{"formula": "MgBi4O8", "sg": "P-1, no. 2", "case": "F at the O position (F_{O}) (next to 3 Bi), 6.25% F", "xc": "r²SCAN", "lattice constant a [Å]": 6.291, "lattice constant b [Å]": 6.302, "lattice constant c [Å]": 6.454, "mean distance from the doped site to its 3 nearest neighbours [Å]": 2.447, "change in volume per atom [%]": 0.666}
{"formula": "ordered Zr2.5Ti0.5Zn2(110) surface", "sg": "P4/mmm, no. 123", "case": "6.9 Å film", "xc": "GGA-PBEsol", "calculated band gap [eV]": 0.00}
{"formula": "Ag3PSe4", "sg": "P-43n, no. 218", "xc": "r²SCAN", "lattice constant a [Å]": 7.258}
{"formula": "Bi3Sb3Se2Te7", "sg": "P1, no. 1", "case": "neutral vacancy on the Bi sublattice (V_{Bi}) (next to 1 Se and 5 Te), 30-atom cell, from the pure elements", "xc": "r²SCAN+rVV10", "formation energy [eV]": 2.01}
{"formula": "ScTaO4", "sg": "P2/m", "xc": "rVV10", "remark": "doubtful", "mean electron effective mass [m_e]": 1.42}
{"formula": "HfZr2Pd", "sg": "P4/mmm", "case": "Ni substituting for Pd, 1 in 8", "xc": "GGA-PBEsol", "density of states within about 0.4 eV of the Fermi level [states/eV per atom]": 0.897}
{"formula": "Ni31Si12", "sg": "P321, no. 150", "case": "neutral vacancy on the Si sublattice (V_{Si}) (site 5 of 5), 43-atom cell", "xc": "LAK", "density of states within about 0.4 eV of the Fermi level [states/eV per atom]": 0.726}
{"formula": "Al5B2N7", "sg": "R3m, no. 160", "xc": "rev-vdW-DF2", "remark": "doubtful: it includes the strain energy of another functional's geometry", "formation energy [eV/atom]": -1.30}
{"formula": "CaMo6Te6", "sg": "P-6", "case": "neutral Ca-on-Mo antisite (site 1 of 2), 26-atom cell, from the pure elements", "xc": "HSE", "remark": "doubtful: it includes the strain energy of another functional's geometry", "formation energy [eV]": 0.35}
{"formula": "Hf3Zn2In(101) surface", "sg": "P4/mmm, no. 123", "case": "11.7 Å film", "xc": "HSEsol", "calculated band gap [eV]": 0.00}
{"formula": "GaAl4P2Sb3", "sg": "Cm, no. 8", "case": "As at the Sb position (As_{Sb}) (next to 2 Al and 2 Ga), 1 in 9", "xc": "r²SCAN", "lattice constant a [Å]": 7.158, "lattice constant b [Å]": 20.71, "lattice constant c [Å]": 4.134, "mean distance from the doped site to its 4 nearest neighbours [Å]": 2.489, "change in volume per atom [%]": -1.591}
{"formula": "TiNbC(11-20) surface", "sg": "R3m, no. 160", "case": "6.2 Å film", "xc": "GGA-PBEsol", "surface energy [J/m2]": 3.29}